Simulation summary

PBEsol + Landauer transport gives Mo at the Σ9 symmetric tilt GB in fcc Rh with boundary plane (114) and tilt axis [1-10] (occupying Rh lattice sites, 0.82 solutes per nm²) (remark: the same calculation in r2SCAN missed its lab check on pure metals' clean boundaries; may not be converged) a specific resistance added to the clean boundary's of 0.020 fΩ m², a specific resistance of 0.438 fΩ m², a mean electron reflection probability of 50.8 % and a Landauer conductance per area of 1.159 ×10¹⁵ S/m². rev-vdW-DF2//r²SCAN+rVV10 gives an initially pristine α-quartz SiO2(0001) siloxane surface in which 3.5 oxygen atoms per nm² have each been exchanged for 2 Cl (simulation cell with a 1.44 nm² cross-section parallel to the surface) (remark: a rebuilt layer, which a real surface needn't reach) a shift of the vacuum level from the unmodified surface (against the potential deep in the slab) of -0.05 eV. RPBE-D3//r²SCAN+rVV10 gives HBr adsorbed on graphite(0001) (coverage 0.77 per nm², intact) (remark: not checked against measurements) an adsorption energy (negative if bound) of -0.21 eV. rev-vdW-DF2 gives a bilayer of PtSSe (S-Pt-Se from the bottom) in AbC CbA stacking (registry given bottom first, anions in caps) (remark: not checked against measurements) an electrostatic potential step (vacuum above minus below) of 1292.7 mV. r²SCAN+rVV10 predicts that an SnS-type monolayer of SiSe (in a form with no polar shift, on the polar form's lattice) (remark: not checked against measurements; the gap closes away from the polar form, so it's sensitive to the k-mesh; the gap closes, so it's sensitive to the k-mesh) has an energy relative to the polar form of 1114.29 meV per 4-atom cell. LAK on r²SCAN geometries gives an O atom (bonded to 3 In; 3.26 Å from the defect) at interstitial H (charge -1; as a hydroxyl; nearest metals Ga at 2.4 Å, In at 2.6 Å, In at 2.7 Å, In at 2.8 Å and In at 2.9 Å) in a-In-Ga-O (cation ratio In:Ga = 3:1) (remark: such values missed their lab check; a learned potential made the glass; metals trap two of the electrons, and in HSE06 such forms are almost never as stable as charge +1; includes a lasting rearrangement of the glass; the sign means little, as η is near 1) a quadrupole coupling C_Q of ¹⁷O of 4.46 MHz. RPBE//rev-vdW-DF2 predicts that Si2Cl6* → 2 SiCl3* on mixed Ni/Si-terminated NiSi(111) with 1.7 CH2CHCH2/nm² preadsorbed (1.16 nm² of surface per periodic cell) (remark: the layer rearranges into a higher form than its reference, and a lower one may exist; DFT didn't follow the whole path) has an energy of the transition state relative to the gas-phase reactant of 2.61 eV. r²SCAN gives interstitial H paired with W substituting for Mo in molybdenum (Mo) (space group Im-3m) (periodic simulation cell of 108 sites) (remark: not checked against measurements) a binding energy (of the most stable configuration found, positive if they attract) of 0.003 eV. HSE06 predicts that a defect pair of a substitutional Al impurity at the Y site and interstitial O in cubic yttrium oxide (space group Ia-3) (charge +1, spin 1/2, on the Y site with 6 O at a mean 2.28 Å, about C1 symmetry, nucleus: O with 3 Y at 2.25 to 2.34 Å and 1 O at 2.52 Å, with the most spin) (remark: this charge is never the stable one) has a net p spin on the atom (in its PAW sphere) of 0.635 electrons. r²SCAN-D4//ωB97X-D3(BJ) gives the reactant complex of the gas-phase ligand exchange ScBr3 + Ga(CH3)3 → Sc(CH3)Br2 + Ga(CH3)2Br (singlet) (remark: not checked against measurements) an enthalpy at 298 K relative to the separated reactants of -82.8 kJ/mol. r²SCAN molecular dynamics predicts that the recoil ejection of Si from the surface of Br-passivated 2×1 Si(100) surface with each dimer atom capped by a single Br (θ = 0° kick along the outward normal to Si, 17.93 eV, anchored by 4 Si-Si bonds, 3.31 Å below the highest atom, 1.18 nm² cell, 0 K, single trajectory) has a gain in potential energy (at 4.92 fs) of 1.54 eV, a gain in potential energy (at 10.21 fs) of 4.07 eV, a gain in potential energy (at 14.98 fs) of 5.14 eV, a gain in potential energy (at 21.01 fs) of 6.46 eV, a gain in potential energy (at 27.65 fs) of 8.95 eV and a gain in potential energy (at 35.64 fs) of 10.73 eV. r²SCAN+rVV10 predicts that the band of the C-H stretch of CH bonded to two C and Ru (the higher in wavenumber of 2 such; 7 modes per cell) at the reacting site after the step Ru(EtCp)2 → C14H17Ru* + H* (Ru(EtCp)2 dissociates at a C-H bond of an ethyl's CH3) on Ir(111), with a quarter layer of O in fcc hollows (2×2) (1.0 nm² cell) (remark: the product may have lower forms) has a mean length of the stretching bonds of 1.081 Å and a Cartesian force constant between the bond's two atoms (along the bond) of 33.7 eV/Å². HSE06 gives interstitial hydrogen in amorphous tin zinc oxide (Sn:Zn = 1:2) (model 1 (154 atoms/cell), Fermi level at E_C, reservoir ½H2) (remark: a learned potential made the glass; not checked against measurements; includes a lasting rearrangement of the glass) a formation energy at the most stable site (charge -1, as a hydroxyl beside two trapped electrons) of -0.28 eV. self-consistent HSE06 on r²SCAN+rVV10 geometries gives a polar o-phase (Pca21) HfO2 (001) layer between two grounded Co-terminated CoSi2 (001) contacts (8 cation planes in the film, lattice mismatch taken up by straining the CaF2-type CoSi2, sharp-interface monodomain model, polarization relative to the cubic fluorite parent) (remark: not checked against measurements; the electrode is strained by up to 5.6%; sensitive to the k-mesh; a hybrid is unreliable in the metal) an out-of-plane electric field in the film (negative if it opposes the polarization) of 10.4 MV/cm. RPBE//rev-vdW-DF2 gives the reaction Al(N(CH3)2)* → Al* + N(CH3)2* on Al-terminated D023-ZrAl3(110) (remark: this method puts whole depositions too far uphill) a reaction energy (each species adsorbed separately) of -0.58 eV. LAK on r²SCAN geometries gives a Ga atom (bonded to 4 O; 2.38 Å from the defect) at an O vacancy (charge +2; the missing O was bonded to 3 Ga; nearest metals Ga at 1.4 Å, Ga at 2.2 Å, Ga at 2.4 Å, Ga at 3.4 Å and Ga at 3.5 Å) in a-In-Ga-O (cation ratio In:Ga = 1:5) (remark: such values missed their lab check; a learned potential made the glass; the structure isn't a minimum in HSE06; includes a lasting rearrangement of the glass) a quadrupole coupling C_Q of ⁷¹Ga of 35.2 MHz.